Calculated properties

At the r2SCAN+rVV10 level, CaIn2Te4 [I422] (at 300 K) shows a frequency below which phonons contribute 50% of κL of 34 1/cm and a frequency below which phonons contribute 90% of κL of 164 1/cm. According to r2SCAN+rVV10, Al2SnTe [I-42d] (at 300 K) has a frequency below which phonons contribute 50% of κL of 38 1/cm and a frequency below which phonons contribute 90% of κL of 82 1/cm. According to r2SCAN+rVV10, Cs4SiTe4 [P-43n] (at 300 K) has a frequency below which phonons contribute 50% of κL of 14 1/cm and a frequency below which phonons contribute 90% of κL of 34 1/cm. At the r2SCAN+rVV10 level, defect chalcopyrite HgGa2Te4 [I-4] (at 600 K) shows a frequency below which phonons contribute 50% of κL of 20 1/cm and a frequency below which phonons contribute 90% of κL of 54 1/cm. At the r2SCAN meta-GGA level, Zn2SnSiP4 [I-4] (at 300 K) shows a frequency below which phonons contribute 50% of κL of 47 1/cm and a frequency below which phonons contribute 90% of κL of 77 1/cm. At the r2SCAN+rVV10 level, Hg2ZnTe3 [Cc] (at 300 K) shows a frequency below which phonons contribute 50% of κL of 15 1/cm and a frequency below which phonons contribute 90% of κL of 67 1/cm. According to r2SCAN meta-GGA, NaBa3SbO6 [R-3c] (at 300 K) has a frequency below which phonons contribute 50% of κL of 46 1/cm and a frequency below which phonons contribute 90% of κL of 141 1/cm. At the r2SCAN meta-GGA level, BaMg3(CO3)4 [R32] (at 300 K) shows a frequency below which phonons contribute 50% of κL of 72 1/cm and a frequency below which phonons contribute 90% of κL of 213 1/cm. At the r2SCAN+rVV10 level, CuGa2AsTe2 [I-4m2] (at 600 K) shows a frequency below which phonons contribute 50% of κL of 42 1/cm and a frequency below which phonons contribute 90% of κL of 94 1/cm. At the r2SCAN meta-GGA level, Ge(PO4)F [Pnma] (at 300 K) shows a frequency below which phonons contribute 50% of κL of 86 1/cm and a frequency below which phonons contribute 90% of κL of 224 1/cm. According to r2SCAN meta-GGA, ZrTi7N8 [Fm-3m] (at 600 K) has a frequency below which phonons contribute 50% of κL of 129 1/cm and a frequency below which phonons contribute 90% of κL of 185 1/cm. At the r2SCAN meta-GGA level, LiBaBS3 [P21/c] (at 300 K) shows a frequency below which phonons contribute 50% of κL of 32 1/cm and a frequency below which phonons contribute 90% of κL of 78 1/cm.